Simulation summary

Compound; Symmetry; Case; Theory; Remark; Result
NiS; Fm-3m; (110) surface, 13.2 Å film; DFT-PBEsol; -; electronic density of states near the Fermi level (within about 0.2 eV) 0.807 states/eV per atom
monoclinic Ge2Se3Sn2Te; Pm, No. 6; 2D slab, 1 layer; optB88-vdW; -; harmonic mean of the directional hole effective masses 0.154 m0
monoclinic SSb4SeTe4; Pm, No. 6; -; DFT-HSE06; -; calculated minimum direct band gap 0.308 eV
rhombohedral MgSe2Zn(11-20); R3m, No. 160; 6.1 Å film; RPBE; -; ionisation energy 5.82 eV
tetragonal CNTaTi; P4/mmm, No. 123; -; DFT-PBE; -; electronic density of states near the Fermi level (within about 0.4 eV) 0.363 states/eV per atom
tetragonal HfS4Si4Zr3; I4mm, No. 107; neutral Si_{i}, 24-atom cell, from the pure elements; revPBE; doubtful: it includes the strain energy of another functional's geometry; formation energy E_f 5.18 eV
ZrN; P63/mmc; (10-10) surface, 11.0 Å film; DFT-PBEsol; -; "mean nearest-neighbour (NN) spacing 2.240 Å; distance between the top and bottom atomic planes of the slab 9.476 Å; minimum interatomic distance 2.169 Å"
SnSi2; I-4m2; (100) surface, 8.2 Å film, hydrogen-capped; DFT-r2SCAN; -; ionisation energy 4.62 eV
monoclinic AlIn2PSb2(010); Cm, No. 8; 8.8 Å film; PET-OMAD-S (machine-learned potential); -; surface formation energy 0.53 J m-2
ScNb2VB4; Amm2; -; DFT-PBEsol; doubtful: it includes the strain energy of another functional's geometry; ΔHf -0.70 eV/atom
monoclinic Na4O3Sn; Cc, No. 9; -; DFT-PBE; -; calculated band gap Eg 1.88 eV
monoclinic O4ScTa; Pc, No. 7; -; DFT-PBEsol; -; average distance from Ta to its 7 nearest neighbors 2.058 Å